With HSE06, we obtain for In2B2As3Sb (Fmm2, No. 42) (at p = 1 GPa) a theoretical band gap Eg of 0.00 eV.
Calculations on Ta6O (C2/m, No. 12) with HSE06 yield a theoretical band gap Eg of 0.00 eV.
Calculations on C4N5S3 (P-1, No. 2) (at p = 1.5 GPa) with r2SCAN yield a theoretical band gap Eg of 0.00 eV.
Calculations on Ga2SeS (P-6m2, No. 187) with r2SCAN+D3(BJ) yield a theoretical band gap Eg of 1.67 eV.
With HSE06, we obtain for Pd4AuCuSn2 (Pmmm, No. 47) (-1.5% (001) biaxial strain) a theoretical band gap Eg of 0.00 eV.
With HSE06+D3(BJ), we obtain for Hf2PtTe6 (R-3) a theoretical band gap Eg of 0.28 eV.
Calculations on Ti2IrPtNi2Al2 (P-4m2, No. 115) with r2SCAN yield a theoretical band gap Eg of 0.00 eV.
With PBEsol, we obtain for CdMgSeTe (R3m) a theoretical band gap Eg of 0.95 eV.
Calculations on Sc3Pt (Cmcm) with r2SCAN yield a theoretical band gap Eg of 0.00 eV.
With HSE06, we obtain for Ta2Nb7 (C2/m, No. 12) (at p = 4 GPa) a theoretical band gap Eg of 0.00 eV.
Calculations on Gd3Si7 (Cmmm, No. 65) with HSE06 yield a theoretical band gap Eg of 0.00 eV.
With BEEF-vdW, we obtain for W2CrSe4Te2 (P3m1, No. 156) (at p = 2 GPa) a theoretical band gap Eg of 0.69 eV.
Calculations on La2Se2HF (P-6m2, No. 187) with TASK yield a theoretical band gap Eg of 2.94 eV.
With HSE06, we obtain for Hg3ZnS4 (Amm2) (Imm2 order) a theoretical band gap Eg of 0.91 eV.
With HSE06@PBE, we obtain for NaBaZrNbO6 (F-43m, No. 216) a theoretical band gap Eg of 4.26 eV.
Calculations on Y3LuC3 (Cc, No. 9) with r2SCAN+SOC yield a theoretical band gap Eg of 0.77 eV.
Calculations on TiMnPtTl (F-43m, No. 216) with rSCAN (remark: doubtful) yield a theoretical band gap Eg of 0.00 eV.
With SCAN, we obtain for AuNi2Sn2 (Pmma, No. 51) a theoretical band gap Eg of 0.00 eV.
Calculations on NiSe2 (C2/m, No. 12) (+3.6% (001) biaxial strain) with r2SCAN+rVV10 yield a theoretical band gap Eg of 0.00 eV.
With PBEsol, we obtain for MnCu4Al5 (P4/mmm, No. 123) a theoretical band gap Eg of 0.00 eV.
Calculations on Pt2Zn4InSi (P-6m2) with PBEsol yield a theoretical band gap Eg of 0.00 eV.
With LDA, we obtain for C2H6I5SeTa (Cmc21) a theoretical band gap Eg of 1.14 eV.
With MGGAC, we obtain for In4AlP4Sb (Imm2, No. 44) (at p = 4 GPa) a theoretical band gap Eg of 1.50 eV.
Calculations on UB2C (R-3m, No. 166) with HSE06 yield a theoretical band gap Eg of 0.00 eV. Measurements on it find a band gap of 0 eV (β, rhombohedral, a metal, no gap).
With r2SCAN, we obtain for Mn3CoAl4 (P4/mmm, No. 123) a theoretical band gap Eg of 0.00 eV.
With HSE06+D3(BJ), we obtain for Cu2CdSnS4 (C2, No. 5) a theoretical band gap Eg of 0.00 eV. In experiments on Cu2CdSnS4 (I-42m), the optical gap is 1.37 eV.
Calculations on BaTa4S6 (P4/mmm, No. 123) with HSEsol yield a theoretical band gap Eg of 0.00 eV.
Calculations on WNi7 (P-6m2, No. 187) with vdW-DF yield a theoretical band gap Eg of 0.00 eV.
With WC, we obtain for Au3AgIn5 (I-4m2, No. 119) a theoretical band gap Eg of 0.00 eV.
Calculations on Cd3ZnSe3Te (Pm, No. 6) with evGW@r2SCAN yield a theoretical band gap Eg of 1.87 eV.
Calculations on Co4N (Pm-3m) (at 4 GPa) with WC yield a theoretical band gap Eg of 0.00 eV.
With rVV10, we obtain for C2H8N4O3 (P21/c, No. 14) a theoretical band gap Eg of 5.02 eV.